Simulation summary

crystal; space group; functional; Drude plasma energy ħΩ_p [eV]; rms Fermi velocity ⟨v_F²⟩^(1/2) [×10⁵ m/s]; bulk resistivity × electron mean free path [×10⁻¹⁶ Ω m²]; minimum plasma energy ħω_p [eV]; largest principal value of ωp [eV]; product of resistivity and electron mean free path along the most favourable axis [×10⁻¹⁶ Ω m²]
In3Ir2Ti2Zr; Amm2, #38; r2SCAN; 2.09; 3.48; 41.0; 1.61; 2.76; 26.4
Ga3Ge; I4/mmm; r2SCAN; 11.18; 15.3; 6.27; 11.09; 11.37; 6.15
MgRhSi2; Cmcm, #63; r2SCAN; 4.76; 6.82; 15.8; 3.86; 5.46; 12.0
Tm5Co4Si14; P21/c; r2SCAN; 1.91; 2.80; 42.4; 0.96; 2.24; 29.3